{"compound": "elementary step CHOH* → HCO* + H* on the Si-terminated (210) surface of HfSi (cell with b < c < a)", "method": "harmonic transition-state theory on rev-vdW-DF2", "remark": "this method missed its lab check on barriers", "base-10 logarithm of the forward reaction rate constant in s⁻¹ at 200 °C": 6.5, "base-10 logarithm of the forward reaction rate constant in s⁻¹ at 300 °C": 7.7, "base-10 logarithm of the forward reaction rate constant in s⁻¹ at 400 °C": 8.4, "log10 of the site-normalized backward rate constant in s⁻¹ at unit coverages, 300 °C": 2.1}
{"compound": "reaction Ru(hfac)2(CO)2* + O* → Ru(hfac)2(CO)* + CO2* on Ru(0001)", "system": "hfac: hexafluoroacetylacetonate", "method": "harmonic transition-state theory on optB88-vdW//rev-vdW-DF2", "remark": "the same calculation in rev-vdW-DF2 missed its lab check on barriers; a lower path, on which other bonds change too, may exist", "lg(k_f/s⁻¹) at 200 °C, site-normalised, unit coverages": -8.1, "lg(k_f/s⁻¹) at 300 °C, site-normalised, unit coverages": -4.4, "lg(k_f/s⁻¹) at 400 °C, site-normalised, unit coverages": -1.8, "log10 of the site-normalized backward rate constant in s⁻¹ at unit coverages, 300 °C": -4.5}
{"compound": "reaction MoHCp(CO)3* + H* → MoH(CO)3* + CpH* on Mo(110) precovered with 11.4 H per nm²", "system": "cell cross-section 1.75 nm^2", "method": "harmonic transition-state theory on optB88-vdW//rev-vdW-DF2", "remark": "the same calculation in rev-vdW-DF2 missed its lab check on clean surfaces' barriers; it may split as it lands; the barrier may be far too high, as the path may not begin at the reactant's lowest pose; the path's real top is probably higher; only an estimate, as no saddle converged; may be too fast, as any rise to the separated fragments isn't counted", "lg(k_f/s⁻¹) at 200 °C, site-normalised, unit coverages": -28.2, "lg(k_f/s⁻¹) at 300 °C, site-normalised, unit coverages": -20.7, "lg(k_f/s⁻¹) at 400 °C, site-normalised, unit coverages": -15.4}
{"compound": "the reaction Hf(N(CH3)2)2(Cp)* → Hf(N(CH3)2)(Cp)* + N(CH3)2* on Hf/N-terminated HfN(100)", "method": "harmonic transition-state theory on r2SCAN+rVV10//rev-vdW-DF2", "remark": "the same calculation in rev-vdW-DF2 missed its lab check on barriers", "base-10 logarithm of the forward reaction rate constant in s⁻¹ at 200 °C": 4.6, "base-10 logarithm of the forward reaction rate constant in s⁻¹ at 300 °C": 6.2, "base-10 logarithm of the forward reaction rate constant in s⁻¹ at 400 °C": 7.3, "log10 of the site-normalized backward rate constant in s⁻¹ at unit coverages, 300 °C": 3.2}